The 119Sn Mössbauer resonance in tetragonal La4SnSb2 (I-42d) was studied in r²SCAN+rVV10, where its isomer shift against CaSnO3 or SnO2 (Sn) equals 1.90 mm/s, its quadrupole splitting (Sn) equals -0.29 mm/s, its field gradient Vzz (Sn) equals 3.56 ×10²¹ V/m² and its field gradient's asymmetry (Sn) equals 0.00.
Within r²SCAN+rVV10, orthorhombic GaCrSe3 (Cmc21) is found to have a formation energy of -0.77 eV/atom.
Within r²SCAN+rVV10, orthorhombic GdSb2 (Cmce) is found to have a bulk modulus of 64 GPa.
Within r²SCAN+rVV10, triclinic C2H6BF4N5 (P-1) is found to have an electron density of states mass of 7.1 m_e, an effective density of conduction states at 300 K of 4.7e+20 per cm³, a distance to the next conduction band of 0.01 eV, a hole mass of 21 m_e, a hole density of states mass of 16 m_e and an effective density of valence states at 300 K of 1.7e+21 per cm³.
orthorhombic FrMgGaF6 (Imma) was studied in r2SCAN, where its formation energy equals -3.31 eV/atom.
Within r²SCAN+rVV10 shifted to the HSE06 gap, tetragonal Na2AgAsS4 (I-4) is found to have a computed onset above band gap of 0.31 eV, an onset of direct absorption at 10 per μm of 3.00 eV, a direct absorption at 589 nm of 0.00 per μm and an efficiency of an ideal solar cell 0.5 μm thick by direct absorption of 12.7 %.
tetragonal CsMnIn2Cl5 (I4/mcm) was studied in r²SCAN+U+rVV10 shifted to the HSE06 gap, where its refractive index at 589 nm (across c) equals 2.09 and its refractive index at 589 nm (along c) equals 2.04.
orthorhombic Ba5P2O2 (Fmmm) was studied in r²SCAN+rVV10, where its density equals 4.65 g/cm³.
rhombohedral AgAlSiO4 (R3c) was studied in r2SCAN, where its field gradient Vzz (Si) equals -1.29 ×10²¹ V/m² and its field gradient's asymmetry (Si) equals 0.29.
NiPd2Pt7Sb2 (Cmmm) was studied in r2SCAN, where its largest spin moment within a sphere equals 1.17 μB.
trigonal LaPdCrO6 (P-31c) was studied in r2SCAN, where its gap slope with pressure equals -3.2 meV/GPa, its computed gap slope with log volume equals 0.47 eV, its computed least direct gap slope with log volume equals 0.57 eV, its log moment slope with log volume equals 0.69 and its hydrostatic bulk modulus equals 145 GPa.
Within r2SCAN, LaMg2Zn4 (I4/mmm) is found to have a volume of 19.4 Å³/atom.
Within r²SCAN+rVV10, monoclinic Ba2ZnSbN (P21/m) is found to have an elastic constant (C44) of 29.6 GPa, an elastic constant (C55) of 21.8 GPa, an elastic constant (C66) of 22.3 GPa, an elastic constant (C15) of 3.8 GPa, an elastic constant (C25) of 0.6 GPa and an elastic constant (C35) of 6.0 GPa.
cubic AgZn2 (Fd-3m) was studied in r2SCAN, where its mean Bader charge (Ag) equals -0.13 e and its mean Bader charge (Zn) equals 0.07 e.
orthorhombic Nb3W3Mo2 (Immm) was studied in r2SCAN, where its mean Bader basin volume (Nb) equals 14.5 Å³, its mean Bader basin volume (W) equals 18.4 Å³ and its mean Bader basin volume (Mo) equals 16.5 Å³.
tetragonal Ti2PdSn (I4/mmm) was studied in r2SCAN, where its absorption of a small sphere in water (400 to 700 nm) equals 17 μm²/μm³ and its absorption of a small sphere in water (700 to 1350 nm) equals 6.3 μm²/μm³.
Within r2SCAN, hexagonal LaTaGe3 (P63/mmc) is found to have a quadrupole coupling size (Ta) of 1333 MHz, a highest NQR line (Ta) of 286 MHz, a field gradient Vzz (Ge) of 5.22 ×10²¹ V/m², a field gradient's asymmetry (Ge) of 0.47, a quadrupole coupling size (Ge) of 24.7 MHz and a highest NQR line (Ge) of 4.05 MHz.
monoclinic Ba2Cu2USe5 (C2/m) was studied in r²SCAN+rVV10 shifted to the HSE06 gap, where its computed onset above band gap equals 0.28 eV, its onset of direct absorption at 10 per μm equals 2.14 eV, its direct absorption at 589 nm equals 8.7 per μm and its efficiency of an ideal solar cell 0.5 μm thick by direct absorption equals 23.7 %.
Within r2SCAN, Nb3Ru3Pd2 (Pmmm) is found to have an elastic constant (C44) of 138 GPa, an elastic constant (C55) of 110 GPa and an elastic constant (C66) of 130 GPa.
cubic SrNi4Sb12 (Im-3) was studied in r2SCAN, where its wavelength (dip in reflectance) equals 420 nm and its reflectance (dip in reflectance) equals 56 %.
monoclinic Sr3CaIr (C2/c) was studied in r²SCAN+rVV10, where its states at the Fermi level equals 0.55 per eV per atom.
Within r²SCAN+rVV10, monoclinic C10H15NO2S (P21) is found to have a hole mass (along a) of 2.3 m_e and a hole mass (along b) of 3.0 m_e.
Within r²SCAN+rVV10 shifted to the HSE06 gap, triclinic NH4SmHP3O10 (P-1) is found to have a refractive index at 589 nm (at 40° from b) of 1.61, a refractive index at 589 nm (at 28° from a) of 1.63 and a refractive index at 589 nm (at 44° from c) of 1.63.
V4WMo4 (I4/mmm) was studied in r2SCAN, where its interband ε2 (0.5 eV) equals 67, its interband ε2 (0.75 eV) equals 46, its interband ε2 (1 eV) equals 38, its interband ε2 (1.25 eV) equals 37, its interband ε2 (1.5 eV) equals 33 and its interband ε2 (2 eV) equals 27.
tetragonal CoPd4 (I4/mmm) was studied in r2SCAN, where its log moment slope with log volume equals -0.21 and its hydrostatic bulk modulus equals 179 GPa.
monoclinic Y4SbAsS2 (P2/m) was studied in r2SCAN, where its mean Bader basin volume (Y) equals 15.9 Å³, its mean Bader basin volume (Sb) equals 38.3 Å³, its mean Bader basin volume (As) equals 33.4 Å³ and its mean Bader basin volume (S) equals 29.1 Å³.
ScGa (P4/mmm) was studied in r2SCAN, where its wavelength (dip in reflectance) equals 620 nm and its reflectance (dip in reflectance) equals 47 %.
triclinic C15H12ClN3O (P-1) was studied in r²SCAN+rVV10 shifted to the HSE06 gap, where its refractive index at long wavelengths equals 1.84, its electronic permittivity equals 3.37, its refractive index at 589 nm equals 1.89, its birefringence at long wavelengths equals 0.457, its birefringence at 589 nm equals 0.520 and its Abbe number equals 20.
orthorhombic Sb(SH)S (Pnma) was studied in HSE06, where its computed band gap equals 2.41 eV.
Within r²SCAN+U, monoclinic Bi5FeTi3O15 (Cm) is found to have a hole mass (along b) of 0.59 m_e and a hole mass (along a) of 1.1 m_e.
Within r²SCAN+rVV10 shifted to the HSE06 gap, C14H12N2O8 (P-1) is found to have a refractive index at 589 nm (at 29° from a) of 1.51, a refractive index at 589 nm (at 7° from c) of 1.85 and a refractive index at 589 nm (at 41° from b) of 2.05.
orthorhombic Sr2RhPdGa4 (Amm2) was studied in r2SCAN, where its mean Bader charge (Sr) equals 1.36 e, its mean Bader charge (Rh) equals -1.18 e, its mean Bader charge (Pd) equals -1.10 e and its mean Bader charge (Ga) equals -0.11 e.